A Ti–Sc defect pair (Ti_Si–Sc_Si) in 4H-silicon carbide (4H polytype, charge 0, spin 1/2, on the quasi-cubic site of Si and the quasi-cubic site of Si, about C1 symmetry, nucleus: Si with 4 C at 1.87 to 1.88 Å, 1.87 Å from the atom with the most spin) was studied in hybrid DFT (HSE06), where its site spin magnetisation (Voronoi-cell integration) equals 0.001 electrons, its s-orbital spin population in the atom's PAW sphere equals -0.003 electrons, its l = 1 component of the spin population in the atom's PAW sphere equals -0.006 electrons and its N_d↑ − N_d↓ in the atom's PAW sphere equals 0.009 electrons. A La–La defect pair (La_Hf–La_Hf) in polar orthorhombic hafnia (space group Pca21, orthorhombic) (charge -1, spin 1/2, about C1 symmetry, nucleus: Hf with 7 O at 1.99 to 2.23 Å, 2.2 Å from the atom with the most spin) was studied in PBEsol on HSE06 geometries (remark: this charge is never the stable one; the defect's images may have set the spin's place; the electron may be partly the host's own), where its site spin magnetisation (Voronoi-cell integration) equals -0.010 electrons.